Calculated properties

Formula  Space group  System  Functional  Remark  Result
α-AlF3(01-12) with an added AlF3 monomer  -  reaction Al* + 3 F* + 2 CF3COOH(g) → AlF(CF3COO)2(g) + 2 HF(g) at the added Al atom (originally bonded to 5 F), cell area 1.92 nm²  rev-vdW-DF2//r2SCAN+rVV10  r2SCAN+rVV10 missed its lab check on which materials etch  overall reaction energy per atom removed 2.90 eV
α-cristobalite SiO2(101) with a single-silanol density of 4.9 nm⁻²  -  band of the rock of CH3 bonded to Al (the lower in wavenumber of 2 such; 2 modes per cell) at the reacting site after the step Hf-O-H* + AlMe3 → Hf-O-AlMe2* + CH4 (earlier: HfCl4 binds at O-H and loses Cl as HCl, then H2O replaces the grafted group's Cl with OH, releasing HCl (three times)), simulation cell of 1.6 nm²  r2SCAN+rVV10  the product may have lower forms  relative weight of the specified vibration in the band 55 %
amorphous Ga2O3  -  Ga atom (with a share of the trapped electrons; neighbours O at 1.89, 1.92 and 1.98 Å; nearest metal Ga at 2.50 Å; 4.75 Å from the defect) at interstitial H (charge -1; as a hydroxyl; nearest metals Ga at 2.4 Å, Ga at 2.4 Å, Ga at 2.9 Å, Ga at 3.3 Å and Ga at 3.4 Å)  r2SCAN ΔSCF  not checked against measurements; a learned potential made the glass; metals trap two of the electrons; includes a lasting rearrangement of the glass; without the cell's charged background, about 0.2 eV higher per unit of positive charge  core-electron binding energy shift ΔCEBE of Ga 2p from the Ga mean in the defect-free film -0.58 eV
diffusion of the pair of substitutional Al and a vacancy on Ta sites along the (10-11) twin boundary in WC-type TaN  -  -  DFT (r2SCAN)  not checked against measurements; not relaxed in its magnetic state  lowest activation energy for migration along the boundary minus that in the bulk -0.65 eV; migration barrier in the easiest direction minus the bulk's, plus the segregation energy -2.47 eV
sapphire (Al2O3)  -  nearest-neighbor F_O–Zr_Al pair, minimum-energy configuration at every charge state  hybrid DFT (HSE06)  the spin is unsure; the supercell may bias an open shell's anisotropy; a charge isn't stable at this strain; not checked against measurements  thermodynamic transition level ε(0/-1) relative to the valence band maximum under +2% biaxial strain in the (001) plane 6.087 eV
Si  -  nearest-neighbor Al_Si–C_i pair, μ_tot(q = +1) = 0 μB, μ_tot(q = 0) = 1 μB, q = 0 in a metastable atomic configuration  hybrid DFT (HSE06)  it has rearranged away from the named sites; the same atoms are lower as another defect; such values missed their lab check  free-to-bound emission linewidth at 0 K (electron capture in charge state +1) 0.09 eV; full width at half maximum of the emission band at 0 K for hole capture at charge 0 0.08 eV
AlN  -  nearest-neighbor Mg_Al–V_N pair, charge -1, spin 1/2, about Cs symmetry, nucleus: N with 3 Al at 1.85 Å and 1 Mg at 2.07 Å, 4.87 Å from the atom with the most spin  hybrid DFT (HSE06)  -  ¹⁴N isotropic hyperfine coupling constant 3.61 MHz; nitrogen-14 anisotropic hyperfine parameter (A∥ − a)/2 0.32 MHz; ¹⁴N quadrupole coupling constant e²qQ/h -0.45 MHz; asymmetry parameter of the electric-field-gradient (EFG) tensor 0.36; Voronoi atomic spin population ρ 0.007 electrons; PAW-sphere s spin population of the atom 0.001 electrons
Si vacancy (V_Si) near the SiO2/4H-SiC(1-100) interface  -  in 4H-SiC, d = 5.6 Å from interface 2, site CN = 4 (C)  hybrid DFT (HSE06)  one site in one model  net spin magnetic moment in charge state -3 1 Bohr magnetons; d_min(C–C) across the vacancy, q = -3 3.30 Å; peak single-atom spin from Hirshfeld population analysis, on C, in the -3 charge state 0.56 Bohr magnetons
AbC/CbA-stacked ZrSSe over SnSe2 (Se, Zr and S planes from the bottom up)  -  site order bottom to top, uppercase = anion, coherently strained layers  optB86b-vdW  not checked against measurements; sensitive to the choice of valence shells  energy measured from that of the AbC AcB stacking sequence 67.16 meV per unit cell; vertical distance between the nearest atomic planes of adjacent layers 3.625 Å
polar orthorhombic HfO2  Pca2_1, orthorhombic  nearest-neighbor Si_Hf–Ta_Hf pair, charge +1, C1 symmetry, local vibrational mode: the 3rd highest of 3  DFT (r2SCAN)  the structure may be metastable in r2SCAN; may lie within the host's longitudinal optical band  fraction of the mode's kinetic energy localized on the defect's Si atom 0.32; squared amplitude of the normalised mass-weighted eigenvector on one O atom at a distance of 1.69 Å from the defect Si 0.19; squared amplitude of the normalised mass-weighted eigenvector on one O atom at a distance of 1.70 Å from the defect Si 0.15; squared amplitude of the normalised mass-weighted eigenvector on one O atom at a distance of 1.67 Å from the defect Si 0.05
LiF(100) surface  -  ligand transfer F* + Ga(NMe2)3 → NMe2* + GaF(NMe2)2, which hands NMe2 to a top Li atom (originally bonded to 5 F), cell area 1.18 nm²  r2SCAN+rVV10  the product has a lower form  bond distance of the new N–Li bond in the final state 2.01 Å
reaction Si2H6* → 2 SiH3* on Si-terminated PtSi(011) (axes b < a < c) precovered with 3.8 CH2CHCH2 per nm²  -  A = 1.58 nm²  rev-vdW-DF2  not checked against measurements  reaction energy for separately adsorbed reactants and products -0.74 eV